First-principles data

| crystal | symmetry | case | theory | remark | result | expt. |
|---|---|---|---|---|---|---|
| Mg₂Pd₃Sn(101̄0) surface | P3̄m1 | 11.7 Å thin film | PET-MAD-S 1.6 (machine-learned potential) | - | surface formation energy 1.24 J m⁻² | - |
| Ta₂PdAl₃(101̄0) surface | P6₃/mmc | 4.5 Å thin film | HSE06 | - | density of electronic states g(E) within roughly 0.2 eV on either side of the Fermi level 0.622 states/eV per atom | - |
| Sc₄C₂SbTe(112̄0) surface | P6̄m2 | 6.9 Å thin film | TM | - | CBM depth below vacuum 3.47 eV | - |
| SrPtZn | Pnma | - | PBEsol | - | density of electronic states g(E) within roughly 0.4 eV on either side of the Fermi level 0.347 states/eV per atom | - |
| Sr₂Pt₄CuAl₃ | P4̄m2 | substitutional Li on the Cu site, substitution level 1/4 | r2SCAN | - | substitution energy E_sub -0.61 eV | - |
| TiMnFeAl(110) surface | F4̄3m | 6.2 Å thin film | GAM | doubtful: it includes the strain energy of another functional's geometry | surface formation energy 2.32 J m⁻² | - |
| Li₂BaSiSTeSe₂ | Cm | - | r2SCAN | - | V/N 26.3 Å^3/atom | - |
| Pt2Al3 | P-3m1 | Ta substituting for Pt, 1 in 18 | MACE-MPA-0 (machine-learned potential) | - | substitution energy E_sub 3.84 eV | - |
| Nb₁₄VPt | P4/mmm | substitutional Mo on the Nb site (site 1 of 5), substitution level 1/28 | r2SCAN | - | unit-cell edge length a 6.527 angstrom; lattice parameter c 6.522 angstrom; average distance from the dopant site to its 8 nearest neighbors 2.775 angstrom; ΔV_atom/V_atom -0.446 % | - |
| ordered K₀.₅Rb₀.₅CdF₃ | Fm3̄m | - | AM05 | - | isotropic shear modulus μ (Hill approximation) 22.40 GPa; Hill-averaged Young's modulus 59.47 GPa; Poisson's ratio (Hill) 0.328; v_L (polycrystal) 4.456 km/s; polycrystalline transverse sound velocity 2.256 km/s; Debye temperature derived from elastic moduli 290.1 K | - |
| TiSnTaS6 | Cm | neutral S vacancy (next to 2 Sn and 1 Ti), 27-atom cell, from the pure elements | PET-OMat-S (machine-learned potential) | doubtful: it includes the strain energy of another functional's geometry | defect formation enthalpy ΔH_f 0.82 eV | - |
| In2GaAl2Sb5 | I-4m2 | - | HSEsol | - | calculated minimum direct energy gap 0.914 eV | - |
| PtNi₂Si₃ | R3m | neutral Pt vacancy, supercell size: 24 atoms, reference: pure elements | r2SCAN | - | defect formation enthalpy ΔH_f 1.84 eV | - |
| SrNiCu2 | R-3m | - | HSE06 | - | density of electronic states g(E) within roughly 0.2 eV on either side of the Fermi level 0.366 states/eV per atom; average v_F 6.755 10⁵ m/s | - |
| CrN2 | P-6m2 | (11-20) surface, 9.4 Å film | r2SCAN+rVV10 | doubtful: it includes the strain energy of another functional's geometry | surface formation energy 2.82 J m⁻² | - |
| Rb(001) surface | I4/mmm | 21.3 Å thin film | LDA+SOC | - | E_vac − E_F 2.26 eV | Rb (Im-3m): work function 2.1 eV (photoelectric, photocathode table) |
| ordered Mg₀.₂₅Cd₀.₇₅S₀.₂₅Te₀.₇₅ | P3m1 | - | PET-MAD-S 1.6 (machine-learned potential) | - | V/N 32.0 Å^3/atom | - |
| LaIn₃Bi₂(001) surface | C2/c | 18.4 Å thin film | HSE06 | - | density of electronic states g(E) within roughly 0.2 eV on either side of the Fermi level 0.340 states/eV per atom | - |
| Zr₂Pd₃Te₁₀ | P1̄ | neutral antisite Pd on the Te sublattice (site 1 of 5), supercell size: 30 atoms, reference: pure elements | r2SCAN+rVV10 | doubtful: it includes the strain energy of another functional's geometry | defect formation enthalpy ΔH_f 0.93 eV | - |
| MgRh2Si | Cmcm | (001) surface, 10.5 Å film | HISS | - | density of electronic states g(E) within roughly 0.2 eV on either side of the Fermi level 0.306 states/eV per atom | - |
| Y₃ZnGa₂ | P3̄m1 | neutral Y vacancy (next to 7 Ga and 1 Zn), calculated in a cell of 36 atoms | LDA | - | density of electronic states g(E) within roughly 0.4 eV on either side of the Fermi level 0.650 states/eV per atom | - |
| Sr₃Zn₂Sn₄ | - | (110)-oriented slab, slab thickness of about 9 Å, indexed in the ordered cell, Sn atoms nearest the surface replaced with Pb | PBEsol | - | average nearest-neighbor distance ⟨d_NN⟩ 2.921 angstrom; vertical height h between the lowest and highest atoms 7.340 angstrom; shortest interatomic distance between a substituted site and the remainder of the film 2.740 angstrom | - |
| ScAg₈(110) surface | I4/mmm | 12.2 Å thin film | HSEsol | - | E_vac − E_F 4.09 eV | - |
| Sc₆TeSSe | Cm | - | PBEsol | - | V/N 20.6 Å^3/atom | - |